Computed values

- wurtzite GaN (space group P6<sub>3</sub>mc), N-on-Ga antisite (NGa), q = +1, C3v: r2SCAN average distance between the defect N atom and 3 neighboring N atoms 1.492 angstrom, total spin magnetic moment 1 Bohr magnetons